With r2SCAN, we obtain for substitutional W on the Ir site at the Σ3 (111)[1-10] symmetric tilt grain boundary of CsCl-type IrAl (solute concentration at the boundary of 1 atom/0.62 nm²) (remark: not checked against measurements) a solute binding energy at the most stable site relative to a substitutional site in bulk IrAl, negative if bound of 0.49 eV.